{"compound": "Mg3Cu8Sn", "space_group": "R3m", "method": "DFT-r2SCAN", "interband ε2 (0.5 eV)": 169, "interband ε2 (0.75 eV)": 65, "interband ε2 (1 eV)": 31, "interband ε2 (1.25 eV)": 17, "interband ε2 (1.5 eV)": 17, "interband ε2 (2 eV)": 21}
{"compound": "BaPd2In", "space_group": "R-3m", "method": "DFT-r2SCAN", "interband ε2 (3 eV)": 6.5, "interband ε2 (5 eV)": 3.9}
{"compound": "La3Cu4Ga2", "space_group": "C2/m", "method": "DFT-r2SCAN", "interband ε2 (0.5 eV)": 72, "interband ε2 (0.75 eV)": 69, "interband ε2 (1 eV)": 45, "interband ε2 (1.25 eV)": 32, "interband ε2 (1.5 eV)": 26, "interband ε2 (2 eV)": 16}
{"compound": "Ta2ZnGa2Al3", "space_group": "P-4m2", "method": "DFT-r2SCAN", "interband ε2 (3 eV)": 24, "interband ε2 (5 eV)": 18}